First-principles data

According to r2SCAN+rVV10, CsHS [P2<sub>1</sub>/m, #11] has a hole polaron level depth (ε<sub>pol</sub> − E<sub>VBM</sub>) of 2.51 eV and an E<sub>ST</sub> (hole) of 0.87 eV.
According to r²SCAN, chalcopyrite-type CuN<sub>2</sub>P has a hole polaron level depth (ε<sub>pol</sub> − E<sub>VBM</sub>) of 0.33 eV and an E<sub>ST</sub> (hole) of 0.10 eV.
At the r²SCAN level, orthorhombic Ba<sub>2</sub>O<sub>4</sub>Si [Pnma, #62] shows a hole polaron level depth (ε<sub>pol</sub> − E<sub>VBM</sub>) of 1.96 eV, an E<sub>ST</sub> (hole) of 0.72 eV and an O-centered hole polaron level depth of 1.96 eV.
At the r2SCAN+rVV10 level, Si2H2S3 [P-421c] shows a hole polaron level depth (ε<sub>pol</sub> − E<sub>VBM</sub>) of 0.79 eV and an E<sub>ST</sub> (hole) of 0.13 eV.
According to r²SCAN, Na2SnSe3 [P21/c] has a hole polaron level depth (ε<sub>pol</sub> − E<sub>VBM</sub>) of 0.73 eV and an E<sub>ST</sub> (hole) of 0.14 eV.
According to r²SCAN, Bi<sub>2</sub>O<sub>6</sub>W [Aea2, #41] has a hole polaron level depth (ε<sub>pol</sub> − E<sub>VBM</sub>) of 1.09 eV and an E<sub>ST</sub> (hole) of 0.365 eV.
At the r2SCAN+rVV10 level, Rb<sub>2</sub>SSe [Cmcm, #63] shows a hole polaron level depth (ε<sub>pol</sub> − E<sub>VBM</sub>) of 0.61 eV and an E<sub>ST</sub> (hole) of 0.201 eV.
At the r²SCAN level, Cl<sub>2</sub>CsKO<sub>8</sub> [R-3m, #166] shows a hole polaron level depth (ε<sub>pol</sub> − E<sub>VBM</sub>) of 2.78 eV and an E<sub>ST</sub> (hole) of 1.148 eV.
According to r²SCAN, F<sub>3</sub>Ge [Fm-3m, #225] has a hole polaron level depth (ε<sub>pol</sub> − E<sub>VBM</sub>) of 2.36 eV and an E<sub>ST</sub> (hole) of 0.173 eV.
According to r²SCAN, geikielite (MgO<sub>3</sub>Ti) has a hole polaron level depth (ε<sub>pol</sub> − E<sub>VBM</sub>) of 1.94 eV and an E<sub>ST</sub> (hole) of 0.70 eV.
At the r²SCAN level, CO<sub>7</sub>SiY<sub>2</sub> [P-1, #2] shows a hole polaron level depth (ε<sub>pol</sub> − E<sub>VBM</sub>) of 1.97 eV and an E<sub>ST</sub> (hole) of 0.83 eV.
At the r2SCAN+rVV10 level, C<sub>6</sub>Ni<sub>2</sub>O<sub>9</sub>P<sub>2</sub> [P-43m, #215] shows a hole polaron level depth (ε<sub>pol</sub> − E<sub>VBM</sub>) of 1.28 eV and an E<sub>ST</sub> (hole) of 0.611 eV.